The (10-10) surface of InBiSe2 (R-3m) (8.5 Å film) was studied in DFT (PBEsol), where its surface energy σ equals 0.43 J/m2.
Within DFT (r2SCAN), the (001) AlAg3 surface (C2/c, no. 15) (film thickness 4.7 Å) is found to have a surface energy σ of 0.89 J/m2.
Within DFT (PBEsol), the (110) surface of Mn2FePtNi2 (P4mm) (5.8 Å film) is found to have a surface energy σ of 2.25 J/m2.
Within PET-OMat-S (machine-learned potential), the (100) Ni3Fe2Mn surface (C2/m, no. 12) (film thickness 3.7 Å) is found to have a surface energy σ of 2.43 J/m2.
the (001) CuCo4Se8 surface (F-43m, no. 216) (film thickness 9.8 Å) was studied in r2SCAN+rVV10 (remark: doubtful: it includes the strain energy of another functional's geometry), where its surface energy σ equals 0.63 J/m2.
Within DFT (r2SCAN), the (100) Hg2CdSTe2 surface (Cmc21, no. 36) (film thickness 13.3 Å) is found to have a surface energy σ of 0.12 J/m2.
the (010) CdAg2GeSeTe3 surface (Cm, no. 8) (film thickness 4.4 Å) was studied in PBEsol+D3 (remark: doubtful: it includes the strain energy of another functional's geometry), where its surface energy σ equals 0.51 J/m2.
Within DFT (r2SCAN), the (010) Bi2AgO3F surface (P21/m, no. 11) (film thickness 8.9 Å) is found to have a surface energy σ of 0.42 J/m2.
the (100) NiLaSrO4 surface (I4mm, no. 107) (film thickness 5.7 Å) was studied in DFT (PBEsol) (remark: doubtful), where its surface energy σ equals 1.30 J/m2.
the (110) Fe2GeSi surface (P4/mmm, no. 123) (film thickness 5.9 Å) was studied in DFT (r2SCAN) (remark: doubtful), where its surface energy σ equals 1.20 J/m2.
the (11-20) hexagonal Ni3N surface (film thickness 6.8 Å) was studied in r2SCAN+rVV10 (remark: doubtful: it includes the strain energy of another functional's geometry), where its surface energy σ equals 2.33 J/m2.
the (010) HgMgS2 surface (Cm, no. 8) (film thickness 4.1 Å) was studied in DFT (r2SCAN), where its surface energy σ equals 0.38 J/m2.
Within hybrid DFT (HSE06), the (11-20) RhCr2N surface (R3m, no. 160) (film thickness 4.0 Å) (remark: doubtful: it includes the strain energy of another functional's geometry) is found to have a surface energy σ of 2.35 J/m2.
Within DFT (r2SCAN), the (110) MoWNb2 surface (P4/mmm, no. 123) (film thickness 6.8 Å) is found to have a surface energy σ of 2.93 J/m2.
the (010) Ti2GeO6 surface (C2/c, no. 15) (film thickness 12.3 Å) was studied in DFT (PBEsol), where its surface energy σ equals 1.46 J/m2.
Within DFT (LDA), the (11-20) CuMgS2 surface (P3m1, no. 156) (film thickness 3.8 Å) (remark: doubtful: it includes the strain energy of another functional's geometry) is found to have a surface energy σ of 0.53 J/m2.
The (010) surface of Sc3SiTe2 (C2/m) (18.0 Å film) was studied in hybrid DFT (HSE06) (remark: doubtful: it includes the strain energy of another functional's geometry), where its surface energy σ equals 1.42 J/m2.
the (101) SnBa4P surface (P4/mmm, no. 123) (film thickness 9.1 Å) was studied in HISS+SOC (remark: doubtful: it includes the strain energy of another functional's geometry), where its surface energy σ equals 0.33 J/m2.
Within hybrid DFT (HSE06), the (110) double perovskite CdBa2TeO6 surface (film thickness 11.8 Å) is found to have a surface energy σ of 1.00 J/m2.
the (110) Cu6Ag surface (Immm, no. 71) (film thickness 10.5 Å) was studied in r2SCAN+SOC (remark: doubtful: it includes the strain energy of another functional's geometry), where its surface energy σ equals 1.39 J/m2.
The (100) surface of Ag2InBS4 (I-4) (8.3 Å film) was studied in DFT (r2SCAN), where its surface energy σ equals 0.70 J/m2.
the (010) ZnBeTe2 surface (Cm, no. 8) (film thickness 6.2 Å) was studied in r2SCAN+SOC (remark: doubtful: it includes the strain energy of another functional's geometry), where its surface energy σ equals 0.38 J/m2.
Within MACE-MPA-0 (machine-learned potential), the (10-10) Ni5Ir surface (P-62m, no. 189) (film thickness 7.5 Å) is found to have a surface energy σ of 2.35 J/m2.
Within DFT (PBEsol), the (010) surface of Ge5S2Se2Te (Cm) (7.8 Å film) is found to have a surface energy σ of 0.29 J/m2.
Within DFT (LDA), the (010) Ga3NAsSb surface (Imm2, no. 44) (film thickness 3.9 Å) (remark: doubtful: it includes the strain energy of another functional's geometry) is found to have a surface energy σ of 0.47 J/m2.
the (11-20) CoIr2Ru2 surface (R3m, no. 160) (film thickness 6.7 Å) was studied in DFT (r2SCAN) (remark: doubtful), where its surface energy σ equals 2.92 J/m2.
the (100) Sn2AgLa2 surface (P4/mbm, no. 127) (film thickness 11.4 Å) was studied in DFT (r2SCAN), where its surface energy σ equals 0.94 J/m2.
Within vdW-DF3-opt2, the (11-20) Hg2K2AsSb surface (P3m1, no. 156) (film thickness 9.3 Å) (remark: doubtful: it includes the strain energy of another functional's geometry) is found to have a surface energy σ of 0.38 J/m2.
the (110) CuPdSc2 surface (P4/mmm, no. 123) (film thickness 4.6 Å) was studied in PET-OMAD-S (machine-learned potential), where its surface energy σ equals 1.20 J/m2.
the (11-20) Ta2BaO6 surface (P-31m, no. 162) (film thickness 5.3 Å) was studied in DFT (r2SCAN), where its surface energy σ equals 0.76 J/m2.
the (100) FeEuO3 surface (Pnma, no. 62) (film thickness 5.3 Å) was studied in PET-OMat-S (machine-learned potential) (remark: not the ground state), where its surface energy σ equals 0.84 J/m2.
Within r2SCAN+D3(BJ), the (11-20) CdBaOS surface (P63mc, no. 186) (film thickness 8.3 Å) (remark: doubtful: it includes the strain energy of another functional's geometry) is found to have a surface energy σ of 0.70 J/m2.